Calculated properties

| compound | symmetry | case | functional | lowest optical phonon at the zone centre (negative if imaginary) [cm⁻¹] |
|---|---|---|---|---|
| CsVCl6 | R-3 | - | GGA-PBEsol | 44.82 |
| hexagonal Gd2O3 | P-3m1 | +3.38% shear strain between [1-100] and [0001] | GGA-PBEsol | 102.8 |